Calculated properties

With r2SCAN, we obtain for a pair made of Hf-site Mg and O-site N in ferroelectric orthorhombic hafnium oxide (charge +2, at a 3-fold site of O, C1 symmetry, local vibrational mode: the 2nd highest of 2, an asymmetric O-N-O stretch) (remark: its lab check passed, but had no case like this) an isotope shift of the harmonic wavenumber (¹⁵N in place of ¹⁴N at the defect's N) of -18.1 cm-1.
Calculations on a pair made of Ga-site B and interstitial N in wurtzite gallium nitride [P63mc] (charge 0, Cs symmetry, local vibrational mode: the 4th highest of 10) with r2SCAN (remark: may lie within the host's longitudinal optical band) yield an isotope shift of the harmonic wavenumber (¹⁰B in place of ¹¹B at the defect's B) of 9.2 cm-1 and an isotope shift of the harmonic wavenumber (¹⁵N in place of ¹⁴N at an N 1.66 Å from the defect's B) of -13.6 cm-1.